{"compound": "Ni₈Fe₂Mn", "space_group": "C2/m, monoclinic", "system": "under uniaxial strain of +3.6% in the [100] direction", "method": "MEAM (force field)", "energy relative to the unstrained cell [meV/atom]": 7.427, "uniaxial stress, positive in tension [GPa]": 5.669}
{"compound": "ordered Zr₀.₅Ti₂.₅S₄", "space_group": "Cmmm, orthorhombic", "system": "uniaxially strained by +3% along [001], zero transverse strain", "method": "GGA-PBEsol", "remark": "doubtful", "energy relative to the unstrained cell [meV/atom]": 8.955}
{"compound": "MgTiRh4Zn2", "space_group": "P4/mmm", "system": "+3.6% shear strain between [100] and [001]", "method": "PET-OMAD-S (machine-learned potential)", "energy relative to the unstrained cell [meV/atom]": 5.459, "shear stress [GPa]": 3.557}
{"compound": "Ta₄Nb₂Zr₂SiGe₃", "space_group": "I4mm, tetragonal", "system": "under uniaxial strain of -0.8% in the [001] direction", "method": "PET-OMAD-S (machine-learned potential)", "energy relative to the unstrained cell [meV/atom]": 1.085, "uniaxial stress, positive in tension [GPa]": -2.419}
{"compound": "Bi₂Sb₂STe₅", "space_group": "R3m, rhombohedral", "system": "under uniaxial strain of -1% in the [11-20] direction", "method": "PET-OMat-S+D3(BJ) (machine-learned potential)", "energy relative to the unstrained cell [meV/atom]": 0.350, "uniaxial stress, positive in tension [GPa]": -0.371}
{"compound": "InPt₂Ti₂Sb", "space_group": "I-42d, tetragonal", "system": "biaxially strained by +2.4% in the (001) plane, cell otherwise fixed", "method": "MACE-MPA-0 (machine-learned potential)", "energy relative to the unstrained cell [meV/atom]": 18.34, "mean in-plane stress, positive in tension [GPa]": 5.728}
{"compound": "ordered YP₀.₂As₀.₈", "space_group": "Immm, orthorhombic", "system": "ε_biax = +2.4% in the (001) plane", "method": "PET-OMat-S (machine-learned potential)", "energy relative to the unstrained cell [meV/atom]": 12.81, "mean in-plane stress, positive in tension [GPa]": 3.407}
{"compound": "NiCoFe₅Mn", "space_group": "Immm, orthorhombic", "system": "ε_biax = +1.5% in the (001) plane", "method": "MEAM (force field)", "energy relative to the unstrained cell [meV/atom]": 2.426, "mean in-plane stress, positive in tension [GPa]": 2.268}
{"compound": "Al2TiO5", "space_group": "Pnnm", "system": "+3% biaxial strain in the (010) plane, other dimensions held", "method": "HSE", "remark": "doubtful: two programs disagree under PBEsol", "energy relative to the unstrained cell [meV/atom]": 21.62}
{"compound": "Ga₅InP₂Sb₄", "space_group": "P3m1, trigonal", "system": "ε_biax = -0.75% in the (0001) plane", "method": "SOGGA", "energy relative to the unstrained cell [meV/atom]": 1.298, "mean in-plane stress, positive in tension [GPa]": -0.970}
{"compound": "GaAlSc₅N₇", "space_group": "R3m, rhombohedral", "system": "ε_biax = -1% in the (0001) plane", "method": "GGA-PBEsol", "energy relative to the unstrained cell [meV/atom]": 3.622, "mean in-plane stress, positive in tension [GPa]": -5.356}
{"compound": "ordered In₀.₅Ga₀.₅Bi", "space_group": "C2/m, monoclinic", "system": "ε_biax = +1.6% in the (001) plane", "method": "PET-MAD-S 1.6 (machine-learned potential)", "energy relative to the unstrained cell [meV/atom]": 2.276, "mean in-plane stress, positive in tension [GPa]": 0.762}
{"compound": "Hg₅MgSeTe₅", "space_group": "P3m1, trigonal", "system": "under uniaxial strain of -2.25% in the [1-100] direction", "method": "GGA-PBEsol", "energy relative to the unstrained cell [meV/atom]": 1.851, "uniaxial stress, positive in tension [GPa]": -0.840}
{"compound": "SnSb₂Te₄", "space_group": "R-3m, rhombohedral", "system": "under uniaxial strain of -1.5% in the [1-100] direction", "method": "rev-vdW-DF2", "energy relative to the unstrained cell [meV/atom]": 1.159, "uniaxial stress, positive in tension [GPa]": -0.753}
{"compound": "NiCo₃Fe₃", "space_group": "I4mm, tetragonal", "system": "ε_biax = -1.2% in the (110) plane", "method": "SevenNet-l3i5 (machine-learned potential)", "remark": "doubtful: it relaxed to a cell whose proportions differ from the given one's by over 8%", "energy relative to the unstrained cell [meV/atom]": 3.688, "mean in-plane stress, positive in tension [GPa]": -4.394}
{"compound": "ScYO₄", "space_group": "Cm, monoclinic", "system": "biaxially strained by +1% in the (001) plane, cell otherwise fixed", "method": "SevenNet-0 (machine-learned potential)", "energy relative to the unstrained cell [meV/atom]": 2.289, "mean in-plane stress, positive in tension [GPa]": 2.964}
{"compound": "In3VO7", "space_group": "R3m", "system": "+1% biaxial strain in the (0001) plane", "method": "r²SCAN", "energy relative to the unstrained cell [meV/atom]": 0.549, "mean in-plane stress, positive in tension [GPa]": 0.790}
{"compound": "NbTaSrBa₃O₉", "space_group": "P3m1, trigonal", "system": "biaxially strained by +3% in the (0001) plane, cell otherwise fixed", "method": "GGA-PBEsol", "energy relative to the unstrained cell [meV/atom]": 20.80, "mean in-plane stress, positive in tension [GPa]": 7.009}
{"compound": "Al₃Ga₃P₄N₂", "space_group": "P3m1, trigonal", "system": "ε_biax = -3.6% in the (11-20) plane", "method": "GGA-PBEsol", "energy relative to the unstrained cell [meV/atom]": 31.03, "mean in-plane stress, positive in tension [GPa]": -8.422}
{"compound": "LuAu2", "space_group": "P6/mmm", "system": "+3.6% uniaxial strain along [0001], other dimensions held", "method": "PET-OMat-S (machine-learned potential)", "energy relative to the unstrained cell [meV/atom]": 8.399, "uniaxial stress, positive in tension [GPa]": 3.478}
{"compound": "AlWTiHf2N5", "space_group": "Imm2", "system": "-1% uniaxial strain along [010]", "method": "PET-OMat-S (machine-learned potential)", "energy relative to the unstrained cell [meV/atom]": 1.595, "uniaxial stress, positive in tension [GPa]": -5.035}
{"compound": "RhAuO₂", "space_group": "R-3m, rhombohedral", "system": "+3.6% [1-100]/[0001] shear strain", "method": "SevenNet-l3i5 (machine-learned potential)", "energy relative to the unstrained cell [meV/atom]": 1.682, "shear stress [GPa]": 1.135}
{"compound": "wolframite-type indium niobate", "system": "biaxially strained by +2% in the (001) plane, cell otherwise fixed", "method": "r²SCAN", "remark": "doubtful: two programs disagree under PBEsol", "energy relative to the unstrained cell [meV/atom]": 11.07}
{"compound": "SnAuCu", "space_group": "I4/mmm, tetragonal", "system": "under uniaxial strain of +3.6% in the [100] direction", "method": "SevenNet-l3i5 (machine-learned potential)", "energy relative to the unstrained cell [meV/atom]": 4.285, "uniaxial stress, positive in tension [GPa]": 2.056}
{"compound": "ZnCdMg₂Te₄", "space_group": "I-42m, tetragonal", "system": "ε_biax = -2% in the (001) plane", "method": "PET-MAD-S 1.6+D3(BJ) (machine-learned potential)", "energy relative to the unstrained cell [meV/atom]": 3.542, "mean in-plane stress, positive in tension [GPa]": -0.876}
{"compound": "ordered Mo₀.₅W₀.₅O₃", "space_group": "P4mm, tetragonal", "system": "under uniaxial strain of -0.8% in the [110] direction", "method": "GGA-PBEsol", "energy relative to the unstrained cell [meV/atom]": 1.188, "uniaxial stress, positive in tension [GPa]": -3.664}
{"compound": "Al₂Pd₅U", "space_group": "I4/mmm, tetragonal", "system": "ε_biax = +0.75% in the (110) plane", "method": "MACE-MPA-0 (machine-learned potential)", "energy relative to the unstrained cell [meV/atom]": 0.768, "mean in-plane stress, positive in tension [GPa]": 1.043}
{"compound": "ordered CdS₀.₅Se₀.₅", "space_group": "R-3m, rhombohedral", "system": "+3% [1-100]/[11-20] shear strain", "method": "rev-vdW-DF2", "energy relative to the unstrained cell [meV/atom]": 1.725, "shear stress [GPa]": 0.883}
{"compound": "cubic Hf3N4", "space_group": "I-43d", "system": "+2.4% uniaxial strain along [111]", "method": "PET-OMat-S (machine-learned potential)", "energy relative to the unstrained cell [meV/atom]": 4.733, "uniaxial stress, positive in tension [GPa]": 5.605}
{"compound": "FeLaSi₃", "space_group": "I4mm, tetragonal", "system": "under uniaxial strain of -4.5% in the [110] direction", "method": "MACE-MPA-0 (machine-learned potential)", "energy relative to the unstrained cell [meV/atom]": 17.98, "uniaxial stress, positive in tension [GPa]": -7.755}
{"compound": "ordered In₀.₈Ga₀.₂N", "space_group": "I-4, tetragonal", "system": "biaxially strained by +2.4% in the (001) plane, cell otherwise fixed", "method": "PET-OMat-S+D3(BJ) (machine-learned potential)", "energy relative to the unstrained cell [meV/atom]": 14.74, "mean in-plane stress, positive in tension [GPa]": 6.298}
{"compound": "zinc tin antimonide", "space_group": "I-42d, tetragonal", "system": "under uniaxial strain of +0.8% in the [110] direction", "method": "r²SCAN", "energy relative to the unstrained cell [meV/atom]": 0.429, "uniaxial stress, positive in tension [GPa]": 0.554}